gas-phase dissociation AlEt2Cl → AlEtCl + C2H5 / CCSD(T)//ωB97X-D3(BJ) (remark: not checked against measurements) / bond cleavage energy at 0 K 3.29 eV
hexagonal Ru [P6_3/mmc, #194], under [10-10] uniaxial tensile stress / r²SCAN / ε_trans (⊥ load, ⊥ [-12-10]) at ε_axial = +15% -3.9 % / ε_trans (⊥ load, ⊥ [-12-10]) at ε_axial = +17.5% -5.0 % / ε_trans (⊥ load, ⊥ [-12-10]) at ε_axial = +20% -6.2 %
an interstitial O2 molecule in amorphous In-Ga oxide (In:Ga = 3:1), at a site beside a void where it rests at charge 0 as a triplet O2 molecule, with O bonded to no metal, and O bonded to no metal / r²SCAN (remark: a learned potential made the glass; not checked against measurements, and a related check on crystals missed; one site in one model) / effective two-electron correlation energy (U_eff) 0.45 eV
AlH3(N(CH3)3) adsorbed on Al/Ir-terminated IrAl(110) / rev-vdW-DF2 (remark: this method missed its lab check on binding energies) / ΔG of adsorption at 200 °C and a pressure of 10 Pa, harmonic adsorbate model -2.35 eV / ΔG of adsorption at 300 °C and a pressure of 10 Pa, harmonic adsorbate model -2.09 eV / ΔG of adsorption at 400 °C and a pressure of 10 Pa, harmonic adsorbate model -1.84 eV
gas-phase dissociative electron attachment e⁻ + SnCl2(NMe2)2 → SnCl(NMe2)2 + Cl⁻ / ωB97M-V//ωB97X-D3(BJ) (remark: not checked against measurements) / thermodynamic threshold energy at 0 K 0.13 eV
the gas-phase reaction InEt → InH + C2H4 / PBE0-D3(BJ) (remark: not checked against measurements; the saddle lies below the separated products) / H_TS − H_reactants at 298 K, single step 99.0 kJ/mol / S_TS − S_reactants at 298 K and 1 bar, single step -12 J/(mol K)
pair of neutral K and Kr atoms in vacuum, spin treatment: unrestricted, state: lowest found / scalar-relativistic r2SCAN / expectation value of S² at a separation of 2 Å 0.75 / expectation value of S² at a separation of 2.2 Å 0.75 / expectation value of S² at a separation of 2.4 Å 0.75 / expectation value of S² at a separation of 2.6 Å 0.75 / expectation value of S² at a separation of 2.8 Å 0.75 / expectation value of S² at a separation of 3 Å 0.75
SiH3SiHSiH3 adsorbed on Si-terminated tetragonal MoSi2(112) precovered with 19.4 Mo per nm², 1.24 nm² cell / optB88-vdW//rev-vdW-DF2 (remark: the same calculation in rev-vdW-DF2 missed its lab check on clean surfaces; the surface itself rearranges; a bond is so stretched that an adsorbate may be little more than its pieces; the layer rearranges into a lower form than its reference; an adsorbed state may be short-lived) / energy of formation from SiH4(g) and H2(g) -4.70 eV / shift in adsorption energy vs. the clean surface (positive if weaker) -3.58 eV
a-InGaZnO (In:Ga:Zn = 3:1:2), Zn atom (bonded to 4 O at 1.90 to 2.03 Å), quenched structure 1, no defects / r²SCAN (remark: such values missed their lab check; a learned potential made the glass) / ⁶⁷Zn NQCC (C_Q) 35.0 MHz / η_Q 0.19
pair of neutral Mg and Zn atoms in vacuum, lowest-energy electronic solution found, vs. two non-interacting atoms / scalar-relativistic MP2 (remark: not checked against measurements) / two-body interaction energy at 1.8 Å separation 4.184 eV / two-body interaction energy at 2 Å separation 2.275 eV / two-body interaction energy at 2.2 Å separation 1.209 eV / two-body interaction energy at 2.4 Å separation 0.623 eV / two-body interaction energy at 2.6 Å separation 0.304 eV / two-body interaction energy at 2.8 Å separation 0.133 eV
H-transfer step from adsorbed CH3C(CH)(CH3)NH2 to the Ir(111) surface, CH3C(CH)(CH3)NH2* → CH3C(C)(CH3)NH2* + H* / harmonic transition-state theory on rev-vdW-DF2 (remark: this method missed its lab check on barriers) / log10 k_fwd (s⁻¹) at 200 °C 9.4 / log10 k_fwd (s⁻¹) at 300 °C 10.1 / log10 k_fwd (s⁻¹) at 400 °C 10.6 / log₁₀(k_−1/s⁻¹), reverse step, per site with θ = 1 for each reacting adsorbate, T = 300 °C 7.5
polar orthorhombic (Pca21) ZrO2 with Ti on 6.25% of the cation sites, stress-free, one quasi-random Zr30Ti2O64 cell / HSE (remark: not checked against measurements) / a-axis lattice parameter 5.276 Å / b-axis lattice parameter 5.038 Å / lattice constant c 5.071 Å